Simulation summary

crystal, symmetry, theory, result, experimental value
cesium tin fluoride, "Cmcm, #63", r2SCAN+rVV10, calculated density 4.50 g/cc; cohesive energy (E_coh) 4.11 eV atom⁻¹, -
Hg₂CdO₂, "C2/m, #12", r2SCAN+rVV10, calculated density 11.01 g/cc; energy above the convex hull of competing phases 10 meV/atom; cohesive energy (E_coh) 2.41 eV atom⁻¹, -
RbLiZnBr₄, "I4̄, #82", DFT (r2SCAN), calculated density 3.09 g/cc; cohesive energy (E_coh) 2.81 eV atom⁻¹, -
Gd2S3-type scandium oxide, -, DFT (r2SCAN), calculated density 4.44 g/cc; energy above the convex hull of competing phases 151 meV/atom; cohesive energy (E_coh) 7.02 eV atom⁻¹, "Sc2O3 (Ia-3): density = 3.88 g/cm³, cohesive energy = 7.07 eV per atom (heats of formation)"
RbHoCl₄, "P2/c, #13", DFT (r2SCAN), calculated density 3.15 g/cc; energy above the convex hull of competing phases 34 meV/atom, -
CsTiF4, P4/mmm, r2SCAN+rVV10, calculated density 4.11 g/cc; energy above the convex hull of competing phases 13 meV/atom; cohesive energy (E_coh) 5.10 eV atom⁻¹, -
Co₂SiP, "P2₁/c, #14", DFT (r2SCAN), calculated density 6.50 g/cc; energy above the convex hull of competing phases -24 meV/atom; cohesive energy (E_coh) 4.89 eV atom⁻¹; density of states at the Fermi energy 0.17 per eV per atom, -
MnFe₂O₂F₄, "Pnnm, #58", r2SCAN+U, calculated density 4.36 g/cc; energy above the convex hull of competing phases 14 meV/atom, -
SrCaCu₂O₄, "P4/mmm, #123", r2SCAN+rVV10, calculated density 5.41 g/cc; energy above the convex hull of competing phases 5 meV/atom; cohesive energy (E_coh) 5.00 eV atom⁻¹, -
manganese chromate, "P2₁/c, #14", r2SCAN+rVV10, calculated density 5.13 g/cc; energy above the convex hull of competing phases 18 meV/atom; cohesive energy (E_coh) 5.24 eV atom⁻¹, -
NiZr₂S₄, "Cm, #8", r2SCAN+rVV10, calculated density 4.60 g/cc; energy above the convex hull of competing phases -21 meV/atom; cohesive energy (E_coh) 5.75 eV atom⁻¹, -
Cr(NH₂)₃, "P6₃/m, #176", r2SCAN+rVV10, calculated density 1.93 g/cc; energy above the convex hull of competing phases 19 meV/atom; cohesive energy (E_coh) 3.67 eV atom⁻¹, -
LiPr2IrO6, P21/c, DFT (r2SCAN), calculated density 7.87 g/cc; energy above the convex hull of competing phases -34 meV/atom, -
Rb₃Mo₂NBr₆, "I4/mmm, #139", r2SCAN+U+rVV10, calculated density 4.07 g/cc; energy above the convex hull of competing phases 167 meV/atom; density of states at the Fermi energy 0.06 per eV per atom, -
Nd₂TeS₂, "P3̄m1, #164", DFT (r2SCAN), calculated density 5.47 g/cc; energy above the convex hull of competing phases -17 meV/atom, -
Sc₃In, "Pmmn, #59", DFT (r2SCAN), calculated density 4.47 g/cc; energy above the convex hull of competing phases 36 meV/atom; cohesive energy (E_coh) 3.97 eV atom⁻¹; density of states at the Fermi energy 0.66 per eV per atom, "Sc3In (hexagonal, P63/mmc): density = 4.38 g/cm³"